{"compound": "kermesite (Sb2OS2)", "space_group": "P-1", "system": "V on Sb's site, site 2i at 0.04 0.67 0.13", "method": "r2SCAN+rVV10 with HSE06 band edges", "remark": "further charges may be stable", "classical activation energy for non-radiative capture of a hole by the defect with charge 0 [eV]": 0.10, "PL band maximum ħω_max for radiative capture of a VBM hole in charge state 0 [eV]": 0.51}
{"compound": "ordered Ga0.5Al0.5F3", "space_group": "R-3", "system": "substitutional promethium impurity at the gallium site (PmGa)", "method": "r2SCAN with HSE06 band edges", "remark": "further charges may be stable", "configuration-coordinate crossing-point barrier for electron capture by the +1 charge state [eV]": 1.59}
{"compound": "AgAlGe2O6", "space_group": "C2/c", "system": "aluminum-on-germanium antisite defect (AlGe)", "method": "r2SCAN with HSE06 band edges", "remark": "further charges may be stable", "configuration-coordinate crossing-point barrier for electron capture by the 0 charge state [eV]": 0.20}
{"compound": "pyrite-type SnO2", "space_group": "Pa-3", "system": "V on Sn's site", "method": "r2SCAN with HSE06 band edges", "remark": "further charges may be stable", "classical activation energy for non-radiative capture of a hole by the defect with charge 0 [eV]": 0.58}
{"compound": "alpha-tellurium dioxide", "space_group": "P4_12_12", "system": "substitutional tin impurity at the tellurium site (SnTe)", "method": "r2SCAN with HSE06 band edges", "remark": "further charges may be stable", "classical activation energy for non-radiative capture of a hole by the defect with charge -1 [eV]": 0.38}
{"compound": "gallium vanadate", "space_group": "C2/m", "system": "gallium-on-vanadium antisite defect (Ga_V)", "method": "r2SCAN with HSE06 band edges", "remark": "further charges may be stable", "configuration-coordinate crossing-point barrier for electron capture by the -1 charge state [eV]": 0.18}
{"compound": "α-Zn2V2O7", "space_group": "C2/c", "system": "Pm on Zn's site", "method": "r2SCAN with HSE06 band edges", "remark": "further charges may be stable", "classical activation energy for non-radiative capture of a hole by the defect with charge 0 [eV]": 1.53}
{"compound": "Hf2N2O", "space_group": "P1", "system": "substitutional niobium impurity at the hafnium site (NbHf), site 1a at 0.51 0.0 0.49", "method": "r2SCAN with HSE06 band edges", "classical activation energy for non-radiative capture of a hole by the defect with charge 0 [eV]": 1.77}